DFT results

Formula	Space group	System	Theory	Result
TiPd12Sn3	P4/mmm	neutral Sn-on-Pd antisite (Sn_Pd) (site 5 of 5), 32-atom cell	optB88-vdW	DOS within ~0.4 eV of EF 0.406 states/eV per atom
ScW2Al4	I4/mmm	Al-site In (In_Al), 1 in 16	r2SCAN	cell length a 6.636 Å; c 5.309 Å; average nearest-neighbor distance at the 9-coordinate dopant site 2.814 Å; volumetric strain based on volume per atom 1.335 %